MgSbF5 (space group C2/c)
functional: an optimally tuned hybrid (PBE-based, with a spin-orbit correction)
computed excess of the least direct gap over the band gap, by the optimally tuned hybrid: 0.01 eV

Ga₄CdAs₄S (space group Cm, No. 8)
functional: r2SCAN+rVV10
density: 5.23 g/cm³
energy above competing phases: 23 meV/atom
cohesive energy: 3.36 eV/atom

LiBaP (space group P63/mmc)
functional: Boltzmann equation in r2SCAN
share of the lattice thermal conductivity that is tunnelling between modes in r2SCAN at 300 K: 2.30 %
ratio of the best direction's lattice thermal conductivity to the worst's at 300 K by the Boltzmann equation in r2SCAN: 1.10
lattice thermal conductivity in its worst direction at 300 K by the Boltzmann equation in r2SCAN: 2.86 W/(m K)
mean width of the phonons, as a share of their frequency, in r2SCAN at 300 K: 2.5 %
mean lattice thermal conductivity at 300 K by the Boltzmann equation in r2SCAN: 3.05 W/(m K)

V4SiN3 (space group Cmcm)
functional: r2SCAN
largest atomic moment: 1.19 μB
magnetisation: 0.00 T
size of the spin polarisation at Fermi level: 0.00 %